DFT results

At the r2SCAN level, the V_Ir–P complex in iridium(IV) oxide (P4_2/mnm, No. 136) (phosphorus with 6 O in its first coordination shell) (remark: not checked against measurements) shows a binding energy E_b between the vacancy and the P interstitial (zero-point vibrations omitted, positive if binding is favourable) of 7.50 eV and an interstitial P–vacancy binding energy including zero-point energy (positive = attractive) of 7.54 eV.
According to r2SCAN, Mo-doped Zn2SnO4 (P4122), 25% Mo_Sn, 3.1×10²¹ cm⁻³ (neutral dopants on a regular lattice, r2SCAN cell of the dopant-free crystal, SOC off) (remark: not checked against measurements) has a dopant-induced VB edge shift (host-core reference) of -0.023 eV, a fraction of spectral weight preserved at the valence band edge of 95 %, a Mo contribution to the valence band maximum of 0.5 %, a minority-spin VBM minus majority-spin VBM of 0.027 eV, a ΔE_CBM (doped minus undoped, host cores aligned) of 0.296 eV and a spectral weight retained by the conduction band edge of 85 %.
At the DD-PBE0 on HSE06 geometries level, the La–Ga complex (La_Zr–Ga_Hf) in hafnium zirconate (Pc, No. 7) (polar orthorhombic phase, Hf and Zr in alternate (001) planes, charge -1, spin 1/2, about C1 symmetry, nucleus: Hf with 7 O at 2.02 to 2.31 Å, 2.12 Å from the atom with the most spin) (remark: this charge is never the stable one) shows a Voronoi spin population of the atom of -0.002 electrons.
At the r²SCAN+rVV10 level, OH adsorbed on the α-quartz SiO2(0001) surface bearing 9.7 F atoms per nm² (not dissociated, surface concentration 0.70E14 cm-2) shows a substrate deformation energy E_def,sub of 0.06 eV, a deformation energy of the adsorbate of 0.00 eV, an adsorbate-slab interaction energy, excluding deformation energies of -0.35 eV, a change in nonlocal dispersion energy on adsorption of -0.09 eV, a ΔE_ZPE on adsorption of 0.06 eV and a highest-frequency harmonic mode of the adsorbate of 3675 1/cm.
According to PBEsol ΔSCF on r²SCAN geometries, an Al atom (bonded to 4 O at 1.75 to 1.91 Å and 1 F at 1.81 Å; bonded to the added F; 3.0 Å into the amorphous Al2O3 from the electrode's outer plane) at F on O's site (1.8 Å into the amorphous Al2O3 from the electrode's outer plane) in a stack of W(110)/a-Al2O3/W(110) stack with 6.2 extra O atoms per nm² (remark: atoms' shifts narrowly missed their lab check; one small model of the interface; the stack has a lower, rebuilt form; includes a wider rearrangement of the stack; atoms move off their sites; the shift's zero is unsure by a few tenths of an eV; the frozen core made Al's shifts 12% off in test molecules) has a shift in the aluminum 2p core-electron binding energy from its mean between 3 and 5.5 Å from the metal in defect-free amorphous Al2O3 of -0.41 eV, an initial-state contribution to the Al 2p core-level shift relative to the average line 3 to 5.5 Å from the metal in defect-free amorphous Al2O3 of -0.46 eV and a final-state (screening) contribution to the Al 2p binding-energy shift with respect to the mean peak position 3–5.5 Å from the metal in amorphous Al2O3 without the defect of 0.05 eV.
According to r2SCAN, a Ge dangling bond (backed by three Si) with added OH near the interface of SiO2 on relaxed Si0.75Ge0.25(001) (in the Si0.75Ge0.25, 0.6 Å away from interface 2) (remark: one site in one model; the site was built around H, so may be tight; a lower structure may be missing; not checked against measurements) has an energy of the passivation reaction with O2 and H2 molecules as atom reservoirs, Fermi level at the mid-gap of Si0.75Ge0.25, exothermic < 0 of -3.03 eV and a defect passivation reaction energy from H2O evolving 1/2 H2, exothermic negative, E_F at midgap of Si0.75Ge0.25 of -0.55 eV.
At the optB88-vdW//rev-vdW-DF2 level, the reaction TiI4* → TiI3* + I* on Al-terminated γ-TiAl(110) precovered with 17.5 Al per nm² (lateral cell area: 1.37 nm²) (remark: the same calculation in rev-vdW-DF2 missed its lab check on clean surfaces' barriers; an adsorbed state may be short-lived; it may split as it lands; DFT didn't follow the whole path) shows a reaction barrier measured from the adsorbed reactant of 0.02 eV.
At the r²SCAN ΔSCF on r²SCAN+rVV10 geometries level, a Si atom (bonded to O and 3 C) of intact adsorbed SiMe3(OH) on Ir(111)-(2×2) with 0.25 ML of O in fcc sites (adsorbed at an areal density of 0.98/nm²) (remark: not checked against measurements) shows a core-level Si 2p3/2 binding-energy shift (relative to Si bonded to O and 3 C in gaseous SiMe3(OH), after adding the adsorbate-free surface's work function) of 0.03 eV, an initial-state part of the Si 2p3/2 shift (relative to Si bonded to O and 3 C in gaseous SiMe3(OH), after adding the adsorbate-free surface's work function) of 1.60 eV and a final-state (screening) part of the Si 2p3/2 shift (relative to Si bonded to O and 3 C in gaseous SiMe3(OH), after adding the adsorbate-free surface's work function) of -1.57 eV.
At the HSE06 level, a regular Hf atom (as a self-trapping site) near the interface of HfO2/SiO2 on Si0.75Ge0.25(001) strained to Si (0.7 Å into the amorphous SiO2 from interface 2, the first interface of SiO2 with HfO2, at a site bonded to 5 O, Fermi level at the VBM of Si0.75Ge0.25) (remark: one site in one model; not checked against measurements) shows an E_f(0) vs. as-built neutral site of 0.00 eV and an E_f(-1) vs. as-built neutral site of 1.43 eV.
According to PBEsol on HSE06 geometries, a Si vacancy (charge -2; 0.7 Å into the 4H-SiC from the interface; nearest its centre are C at 0.7 Å, Si at 1.3 Å and C at 1.7 Å) in a stack of SiO2 on 4H-SiC(11-20) (remark: atoms' shifts narrowly missed their lab check; one small model of the interface; atoms move off their sites; not converged with the cell's size) has an initial-state C 1s BE with the defect minus that without it, for one atom 0.7 Å from the defect center of -0.58 eV, an initial-state Si 2p BE with the defect minus that without it, for one atom 1.3 Å from the defect center of -0.64 eV, an initial-state C 1s BE with the defect minus that without it, for one atom 1.7 Å from the defect center of 0.07 eV, an initial-state C 1s BE with the defect minus that without it, for one atom 1.8 Å from the defect center of -0.09 eV, an initial-state O 1s BE with the defect minus that without it, for one atom 2.1 Å from the defect center of -1.10 eV and a defect-induced initial-state O 1s binding-energy shift for one atom 2.6 Å from the defect center (lower-valued of 2 site types at that distance) of -1.38 eV.
At the r²SCAN+rVV10 level, the etch step (*Ge)2GeI2 + I2(g) → (*Ge)GeI3 + *GeI (I2 breaking the Ge-Ge back bond; once the site has reacted with 1 HI) on Ge(111) terminated with one H per outermost Ge atom (A = 1.25 nm² per surface cell) (remark: a ligand bridges two atoms, which the equation doesn't show; other bonds change too) shows a zero-point energy correction to the reaction energy, from separated reactants to product of -0.01 eV.
According to DD-PBE0 on HSE06 geometries, the Ta–Sc complex (Ta_Zr–Sc_Zr) in monoclinic zirconium(IV) oxide (P2_1/c, No. 14) (charge -1, spin 1/2, about C1 symmetry, nucleus: Zr with 7 O at 2.05 to 2.28 Å, 3.45 Å from the atom with the most spin) has a Voronoi spin population of the atom of 0.013 electrons.
At the r²SCAN ΔSCF on r²SCAN+rVV10 geometries level, a surface Al atom (bonded to 3 N, and to N of the adsorbate; level with the adsorbate-free surface's top heavy atom; Al-N 1.80 to 1.89 Å, Al-adsorbate N 2.00 Å; one of 3 alike) beside reacted Ta(NMe2)5 (split into C8H24N4Ta (on Al and N) and C2H6N (on Al)) on bare AlN(10-10) surface (adsorbed at an areal density of 0.59/nm²) (remark: its lab check passed, but had no case like this; other products may be lower) shows an Al 2p3/2 core-level shift with respect to the substrate line of 0.16 eV, an Al 2p3/2 initial-state shift vs. the substrate line of 0.11 eV and an Al 2p3/2 final-state shift vs. the substrate line of 0.05 eV.
At the r²SCAN with HSE06 band edges level, a vanadium substitutional on Al in Al7N8Sc (Cm, No. 8) (alloy with ordered site occupancy, 2a crystallographic site with 4 adjacent nitrogen atoms, 1.91 Å away on average) (remark: less sure for a partly filled d or f shell; the host's gap may be too narrow; this method missed its lab check) shows a (2+/1+) defect level above the top of the valence band of 1.82 eV, a (2+/1+) defect level below the bottom of the conduction band of 3.53 eV, a (1+/0) defect level above the top of the valence band of 2.76 eV, a (1+/0) defect level below the bottom of the conduction band of 2.59 eV, a (0/1-) defect level above the top of the valence band of 4.34 eV and a (0/1-) defect level below the bottom of the conduction band of 1.01 eV.
At the r2SCAN level, an O atom (bonded to 1 Ga and 2 Zn; 3.47 Å from the defect) at an O vacancy with one H 4.0 Å away (charge -1; as H on metal; the missing O was bonded to 2 Ga and 2 Zn; the metals nearest to the vacant site are Ga at 1.3 Å, Zn at 1.8 Å, Zn at 2.0 Å, Zn at 3.1 Å and Ga at 3.6 Å) in amorphous In-Ga-Zn oxide (In:Ga:Zn = 1:3:6) (remark: not checked against measurements; a learned potential made the glass; metals trap two of the electrons, and in HSE06 such forms are almost never as stable as charge +1; includes a lasting rearrangement of the glass; without the cell's charged background, about 0.2 eV higher per unit of positive charge; with the core hole its sign may differ) shows an initial-state O 1s binding energy relative to the average for oxygen in the defect-free film of -0.84 eV and an initial-state contribution to the O 1s binding energy shift, referenced to the same atom with no defect present of -0.58 eV.
According to DD-RSH-CAM, a C substitutional on Mo in rhombohedral moly disulfide has a ZPL position for electron capture by a center of charge 0 of 0.92 eV, an E_rel (e⁻ capture at q = 0) of 0.09 eV, an emission maximum assuming radiative electron capture by a center of charge 0 of 0.82 eV and an emission linewidth at room temperature for electron capture by the 0 charge state of 0.17 eV.
According to r2SCAN, an O atom (bonded to 2 In and 1 Ga; to 3 In without the defect; 2.54 Å from the defect) at an O vacancy holding one H (charge -1; as H on metal; the missing O was bonded to 1 In and 2 Ga; nearest metals Ga at 1.9 Å, Ga at 1.9 Å, Zn at 3.0 Å, Ga at 3.1 Å and Ga at 3.2 Å) in amorphous In-Ga-Zn-O (In:Ga:Zn = 1:2:1) (remark: such values missed their lab check; a learned potential made the glass; it may ionize in a larger cell; metals trap two of the electrons, and in HSE06 such forms are almost never as stable as charge +1; includes a lasting rearrangement of the glass) has a ¹⁷O quadrupole coupling C_Q (eQV_zz/h) of -5.89 MHz and an asymmetry η_Q of the quadrupole coupling tensor of 0.83.
At the LC-ωPBE-D3(BJ)/SMD//B3LYP-D4 level, Si–O bond cleavage in SiF3-OSiH3 (a cluster model of SiO2) by NH3 in aqueous solution (1 M etchant, 3 more waters treated explicitly, associative channel) (remark: this method missed its lab check; another of the molecules may react from a side branch more easily) shows an overall free-energy barrier ΔG‡ (25 °C, largest climb from the reactants or any earlier minimum) of 37.0 kJ/mol and a base-10 logarithm of the per-bond Eyring rate in s⁻¹ at 25 °C and an etchant concentration of 1 mol L⁻¹ of 6.3.
At the HSE06 on r²SCAN+rVV10 geometries level, a H-MoTe2 monolayer on a polar monolayer of CuBiP2S6 (√3×√3 on 1×1 cells, rotated by 30°, the polar layer strained to fit, as the polar layer's dipole switches from away from H-MoTe2 to toward it) (remark: not checked against measurements) shows a change in the valence band offset (H-MoTe2's edge minus the polar layer's) of -0.321 eV, a change in the conduction band offset (H-MoTe2's edge minus the polar layer's) of -0.323 eV and a change in the mean electrostatic potential at H-MoTe2's atoms relative to the polar layer's of 0.358 V.
At the r²SCAN+rVV10 level, the reaction Si-O + HBr → Si-Br + H-O of one molecule with one Si-O bond in F-doped silicon oxide (SiOF) with 7 at.% F (amorphous Si36F8O68 model) (at one Si–O bond (1.62 Å) chosen for its low-lying transition state, where the attacked Si has 1 F and 3 O neighbors and the leaving O has 2 Si neighbors and a bond angle of 122°) (remark: this method missed its lab check on reaction energies; the glass is a bond-switching model; the attacked bond doesn't fully break) shows an energy of reaction from the separated gas molecule and glass, negative when energetically favored of 0.50 eV.
At the r2SCAN level, an O atom (bonded to 1 In, 1 Ga and 1 Zn at 1.84 to 2.13 Å) in amorphous In-Ga-Zn-O (In:Ga:Zn = 2:3:1) (quenched structure 3, no defects) (remark: such values missed their lab check; a learned potential made the glass) shows a ¹⁷O quadrupole coupling C_Q (eQV_zz/h) of -3.61 MHz and an asymmetry η_Q of the quadrupole coupling tensor of 0.81.
According to transition-state theory with Eckart tunneling on r²SCAN-D4//ωB97X-D3(BJ), the gas-phase oxidative addition Mo(C6H6)(CO)2 + CH3OH → MoH(C6H6)(CH3O)(CO)2 (remark: the same calculation in ωB97M-V missed its lab check on rates; may be far slower at low pressure) has a log10 k_HPL at 100 °C (k in cm³/molecule/s) of -14.2, a log10 k_HPL at 200 °C (k in cm³/molecule/s) of -14.2, a log10 k_HPL at 300 °C (k in cm³/molecule/s) of -14.2 and a log10 k_HPL at 400 °C (k in cm³/molecule/s) of -14.1.
According to RPBE//rev-vdW-DF2, the reaction Sc(Me-amd)Cp2* → ScCp2* + Me-amd* on Al/Sc-terminated Al3Sc(111) precovered with 6.9 H per nm² (2.03 nm² cell, Me-amd: N,N'-dimethylacetamidinate) (remark: the search may have missed a lower arrangement of the layer; any barrier to entering the layer is left out; only an estimate, as no saddle converged; further bonds break past the saddle) has an energy of the activated complex relative to the reactant in the gas phase of 2.25 eV.
At the PBEsol level, polar orthorhombic (Pca21) Hf0.25Zr0.75O2 with Mg on 3.12% of the cation sites and compensating vacancies on 1.56% of the O sites (stress-free, one quasi-random Zr24Hf7MgO63 cell, single domain, axis 1 the long one and 3 along the polarization as counted from fluorite) (remark: not checked against measurements) shows a piezoelectric constant e33 of -1.34 C/m², a piezoelectric constant e31 of -1.38 C/m², a piezoelectric constant e32 of -1.63 C/m², a piezoelectric constant e15 of -0.23 C/m² and a piezoelectric constant e24 of 0.73 C/m².